DFT results

[DFT-r2SCAN] hexagonal Zr2PtPdAl2 (P-6m2, No. 187), Al_Zr (q = 0), 36-atom cell, from the pure elements (remark: doubtful): defect formation energy = 0.7 eV
[PET-OMat-S (machine-learned potential)] tetragonal V2MoSi (P42/mmc, No. 131), v_Si (q = 0), 32-atom cell, from the pure elements: defect formation energy = 4.7 eV
[PET-MAD-S 1.6 (machine-learned potential)] TaPt2 (Immm), neutral Pt vacancy, 27-atom cell, Ta-rich: defect formation energy = 1.3 eV
[mBEEF] orthorhombic AuAsTe (Pca21, No. 29), Au_As (q = 0), 24-atom cell, from the pure elements (remark: doubtful: it includes the strain energy of another functional's geometry): defect formation energy = 1.1 eV